DFT results

Calculations on aniline adsorbed on bare CoSi2(111), ending in a Si-Co-Si trilayer (coverage 0.91 per nm², intact) with vdW-DF2 yield a shortest interfacial N-Si bond, adsorbate N to substrate Si of 2.19 Å.

Calculations on SiCl3OCH(CH2N(CH3)2)(CH3) adsorbed on Ni/Si-terminated NiSi(111) with rev-vdW-DF2 yield a nearest-neighbour N_ads–Si_surf distance of 2.09 Å, an intramolecular C–C bond length of the adsorbed species of 1.52 Å, a longest C–N bond in the adsorbed species of 1.51 Å, a C-O bond length of the adsorbed species of 1.45 Å, an O-Si bond length of the adsorbed species of 1.62 Å and a longest Si–Cl bond in the adsorbed species of 2.05 Å.

With rev-vdW-DF2, we obtain for the NH₂ adsorbate on a tetragonal MoSi₂(112) slab with Si termination and a pre-existing Si adlayer of 16.9 atoms/nm² (1.24 nm² cell) (remark: the surface itself rearranges; the layer rearranges into a lower form than its reference; the layer has a lower arrangement that the search missed) a nearest-neighbour N_ads–Si_surf distance of 1.73 Å and a N-H bond length of the adsorbed species of 1.02 Å.

With r2SCAN+rVV10, we obtain for SiMe3(NMe2) adsorbed on bare Si(100), with buckled dimers (p(2×2)) (coverage 0.85 per nm², intact) a shortest interfacial N-Si bond, adsorbate N to substrate Si of 1.98 Å, a largest adsorption-induced change in Si-N bond length of 0.128 Å, a largest adsorption-induced change in C-N bond length of 0.050 Å and a largest adsorption-induced change in Si-C bond length of -0.019 Å.

Calculations on HNMe2 adsorbed on amorphous SiO2 with 4.1 F per nm² (coverage 0.69 per nm², intact) with r2SCAN+rVV10 (remark: one small patch, and a learned potential made the glass; the surface is metastable, as it has a lower form) yield a shortest interfacial N-Si bond, adsorbate N to substrate Si of 2.06 Å, a largest adsorption-induced change in C-N bond length of 0.027 Å and a largest adsorption-induced change in C-H bond length of -0.011 Å.

Calculations on SiCl2N(CH3)2 adsorbed on Si-terminated C49-TiSi2(021) (axes a < c < b) with rev-vdW-DF2 yield a nearest-neighbour N_ads–Si_surf distance of 1.97 Å, a nearest-neighbour Si_ads–Ti_surf distance of 2.61 Å, a shortest silicon-silicon bond from adsorbate to surface of 2.82 Å, a C-N bond length of the adsorbed species of 1.49 Å, a N-Si bond length of the adsorbed species of 1.93 Å and a longest Si–Cl bond in the adsorbed species of 2.16 Å.

Calculations on SiH3N(CH3)2 adsorbed on Si-terminated IrSi(011) (axes b < a < c) precovered with 3.8 PF3 per nm² (1.57 nm² cell) with rev-vdW-DF2 yield a nearest-neighbour N_ads–Si_surf distance of 2.08 Å, a C-N bond length of the adsorbed species of 1.50 Å, a N-Si bond length of the adsorbed species of 1.85 Å and a longest Si–H bond in the adsorbed species of 1.49 Å.